Calculated properties

r2SCAN+D3(BJ)-ATM predicts that the (11-20) surface plane of La2RuAlO6 [R-3, #148] (film 5.5 angstroms in thickness) has an ionization potential of 5.0 eV. DFT-PBEsol gives the (100) surface plane of Sr2TiPtO6 [I4/m, #87] (film 5.5 angstroms in thickness) an ionization potential of 4.7 eV. DFT-PBEsol gives the (100) surface plane of MgCdS2 [P-4m2, #115] (film 6.1 angstroms in thickness) an ionization potential of 5.9 eV. DFT-PBEsol predicts that the (010) surface of Ca2GaGeAs [P21/m] (8.3 Å film) has an ionization potential of 3.8 eV. vdW-DF3-opt1 gives the (11-20) surface plane of CsTlZn2Sb2 [P-3m1, #164] (film 11.3 angstroms in thickness) an ionization potential of 3.7 eV. HSE03+SOC gives the (10-10) surface plane of KRhTe2 [P-3m1, #164] (film 10.6 angstroms in thickness) an ionization potential of 4.0 eV. DFT-HSE06 predicts that the (010) surface plane of Na3ErCl6 [P21/c, #14] (film 7.3 angstroms in thickness) has an ionization potential of 7.7 eV. r2SCAN+rVV10 predicts that the (100) surface plane of Cd2Zn3S4Se [Imm2, #44] (film 7.9 angstroms in thickness) has an ionization potential of 6.1 eV. r2SCAN+D3(BJ) gives the (001) surface plane of α-cristobalite GeO2 (film 9.0 angstroms in thickness) an ionization potential of 8.3 eV. sX-LDA gives a 2D sheet of LiAlP2S6 an ionization potential of 7.1 eV. DFT-HSE06 gives the (100) surface of InGa2P3 [C2] (11.8 Å film) an ionization potential of 5.6 eV. MS0 gives the (110) surface plane of Ra2CaSeO6 [Fm-3m, #225] (film 11.7 angstroms in thickness) an ionization potential of 5.0 eV. DFT (LDA) predicts that a 2D sheet of Te2Se [P63mc, #186] (1 ML) (remark: doubtful) has an ionization potential of 5.9 eV. HISS predicts that the (100) surface plane of TlHgCl3 [Pnma, #62] (film 9.1 angstroms in thickness) has an ionization potential of 7.7 eV. r2SCAN+D3(BJ) predicts that the (001) surface plane of InTaO4 [C2/m, #12] (film 13.2 angstroms in thickness) has an ionization potential of 8.6 eV. rVV10 predicts that the (100) surface plane of Mg3ZnO4 [P4/nmm, #129] (film 7.5 angstroms in thickness) has an ionization potential of 4.6 eV. DFT-HSE06 gives the (11-20) surface plane of Rb2MgFeH6 [P-3m1, #164] (film 11.9 angstroms in thickness) an ionization potential of 3.8 eV. HISS predicts that a neutral In monovacancy in a sheet of InGa3Se4 (supercell of 32 atoms) (remark: doubtful) has an ionization potential of 6.4 eV. optB88-vdW predicts that the (100) surface of CsTl2NbTe4 [I-42m] (12.3 Å film) has an ionization potential of 5.2 eV. DFT-HSE06 predicts that the (101) surface of ScCuOS [P4/nmm] (9.9 Å film) has an ionization potential of 5.1 eV. DFT-PBEsol predicts that the (100) surface plane of SnGe4Si [I-4m2, #119] (H-passivated thin film, t = 8.2 Å) has an ionization potential of 4.4 eV. DFT (LDA) predicts that a 2D sheet of GeAsSe [C2/m, #12] (5 ML) has an ionization potential of 4.6 eV. rVV10 gives a 2D sheet of WMo2S6 [Cm, #8] (2 ML) (remark: doubtful) an ionization potential of 5.6 eV. DFT-r2SCAN gives the (100) surface plane of Ge2Si5 [C2/m, #12] (H-passivated thin film, t = 15.7 Å) an ionization potential of 4.7 eV.